First-principles data

When an O atom (in C6H19AlHfN3O2; bonded to H and Al; accepting an H bond from O) of the adsorbed product of the step Al-O-H* + Hf(NMe2)4 → Al-O-Hf(NMe2)3* + HNMe2 (earlier: AlMe3 monomer binds at O-H and loses Me as CH4, then H2O replaces the grafted group's Me with OH, releasing CH4 (twice)) on (101) surface of α-cristobalite SiO2 with a single-silanol density of 4.9 nm⁻² (coverage = 0.61/nm2) is calculated with r2SCAN ΔSCF on r2SCAN+rVV10 geometries (remark: its lab check passed, but had no case like this; the product may have lower forms), the core-level O 1s binding energy (from the vacuum level of the adsorbate-free surface, calibrated to one measured line) is 537.93 eV, the core-level O 1s binding-energy shift (relative to the substrate's own line) is -0.04 eV, the initial-state part of the O 1s shift (relative to the substrate's own line) is -0.55 eV and the final-state (screening) part of the O 1s shift (relative to the substrate's own line) is 0.51 eV.